First-principles data

LAK on r2SCAN geometries predicts that an O atom (bonded to 2 In and 1 Ga; 2.39 Å from the defect) at an O vacancy holding one H (charge -1; as H on metal; the missing O was bonded to 2 Ga and 1 Zn; nearest metals Zn at 1.6 Å, Ga at 1.8 Å, Ga at 1.9 Å, Zn at 3.2 Å and In at 3.3 Å) in glassy InGaZnO<sub>4</sub> (remark: such values missed their lab check; a learned potential made the glass; it may ionize in a larger cell; metals trap two of the electrons, and in HSE06 such forms are almost never as stable as charge +1) has a C_Q (e²qQ/h) of ¹⁷O of 5.96 MHz. r2SCAN meta-GGA predicts that an O atom (bonded to 1 In, 1 Ga and 2 Zn; 3.90 Å from the defect) at an O vacancy holding one H (charge -1; as H on metal; the missing O was bonded to 1 Ga and 2 Zn; nearest metals Zn at 1.6 Å, Zn at 1.9 Å, Ga at 2.0 Å, Zn at 2.9 Å and Ga at 3.3 Å) in In-Ga-Zn oxide (amorphous, 1:1:2 metal atomic ratio) (remark: such values missed their lab check; a learned potential made the glass; it may ionize in a larger cell; metals trap two of the electrons, and in HSE06 such forms are almost never as stable as charge +1) has a C_Q (e²qQ/h) of ¹⁷O of 2.78 MHz and an EFG asymmetry parameter η of 0.11. r2SCAN meta-GGA gives an O atom (bonded to 1 Ga and 3 Zn; 3.37 Å from the defect) at interstitial H (charge +1; as a hydroxyl; nearest metals Ga at 2.3 Å, In at 2.4 Å, Ga at 2.5 Å, Ga at 2.8 Å and In at 3.0 Å) in In-Ga-Zn oxide (amorphous, 2:1:1 metal atomic ratio) (remark: such values missed their lab check; a learned potential made the glass) a C_Q (e²qQ/h) of ¹⁷O of -2.77 MHz and an EFG asymmetry parameter η of 0.33. r2SCAN with semicore states gives an O atom (bonded to 2 In and 1 Zn at 1.92 to 2.13 Å) in In-Ga-Zn oxide (amorphous, 3:1:2 metal atomic ratio) (defect-free, melt-quenched sample 2) (remark: such values missed their lab check; a learned potential made the glass; the sign means little, as η is near 1) a C_Q (e²qQ/h) of ¹⁷O of 5.38 MHz. LAK on r2SCAN geometries predicts that an O atom (bonded to 2 In and 1 Ga; 3.27 Å from the defect) at interstitial H (charge +1; as a hydroxyl; nearest metals Ga at 2.4 Å, Ga at 2.5 Å, Ga at 2.8 Å, Ga at 2.8 Å and In at 3.2 Å) in amorphous In-Ga-Zn oxide (In:Ga:Zn = 2:3:1) (remark: such values missed their lab check; a learned potential made the glass) has a C_Q (e²qQ/h) of ¹⁷O of 4.97 MHz. r2SCAN meta-GGA gives an O atom (bonded to 1 In and 2 Ga at 1.84 to 2.12 Å) in amorphous In-Ga oxide (In:Ga = 1:5) (defect-free, quenched sample 1) (remark: such values missed their lab check; a learned potential made the glass) a C_Q (e²qQ/h) of ¹⁷O of 6.85 MHz and an EFG asymmetry parameter η of 0.20. LAK on r2SCAN geometries gives an O atom (bonded to 2 In and 1 Ga; 2.87 Å from the defect) at interstitial H (charge -1; as H on metal; nearest metals Ga at 1.8 Å, In at 2.0 Å, In at 2.7 Å, In at 3.1 Å and In at 3.4 Å) in In-Ga-O in the amorphous phase (In:Ga at. ratio 1:1) (remark: such values missed their lab check; a learned potential made the glass; usually not the lowest form at this charge; includes a lasting rearrangement of the glass; the sign means little, as η is near 1) a C_Q (e²qQ/h) of ¹⁷O of -3.24 MHz. LAK on r2SCAN geometries predicts that an O atom (bonded to 2 In and 1 Ga; 2.34 Å from the defect) at interstitial H (charge -1; as H on metal; nearest metals In at 1.8 Å, In at 2.0 Å, Ga at 2.8 Å, In at 3.0 Å and Ga at 3.7 Å) in amorphous In-Ga oxide (In:Ga = 3:1) (remark: such values missed their lab check; a learned potential made the glass; usually not the lowest form at this charge) has a C_Q (e²qQ/h) of ¹⁷O of 2.80 MHz.